Calculated properties

Calculations on KLiP2O6 (C2/c) with r2SCAN yield a valence-band separation Ev1 − Ev2 of 0.00 eV.
Calculations on TlSe-type In0.5Ga0.5Se with r²SCAN+rVV10 yield a Vzz at the In nucleus of -22.3 ×10²¹ V/m², a η of the EFG at In of 0.00, a size of the In NMR quadrupolar coupling CQ of 417 MHz, a highest In NQR frequency of 69.5 MHz, a Vzz at the Ga nucleus of -0.27 ×10²¹ V/m² and a η of the EFG at Ga of 0.00.
Calculations on Mg5Al (P1) with r2SCAN yield an aluminum 3p density of states at the Fermi energy per eV per aluminum atom of 0.42.
With r2SCAN, we obtain for AlPt2Rh (Fmmm) a ⟨ε2^inter⟩ (800–2500 nm) of 57.